First-principles data

Task: estimate the transition-state theory on r2SCAN+rVV10 result for the reaction [C4H9S]* + Ru(tmm)(CO)3 → [C4H9S]Ru(tmm)(CO)2* + CO (Ru(tmm)(CO)3 = tricarbonyl(trimethylenemethane)ruthenium) at a full inhibitor layer of butanethiol (bound by BuSH → C4H9S* + H*; 5.1 per nm²), less one molecule per cell, on pristine C54-TiSi₂(001) (A = 1.57 nm², P = 10 Pa) (remark: not checked against measurements; a higher saddle may lie on the way; an unconfirmed saddle; other bonds change too; the slab has a lower form; with estimated vibrations).
Answer: log10 of the net rate per site in s⁻¹ at 150 °C, ignoring competing reactions -19.0, log10 of the net rate per site in s⁻¹ at 250 °C, ignoring competing reactions -15.8 and log10 of the net rate per site in s⁻¹ at 350 °C, ignoring competing reactions -13.6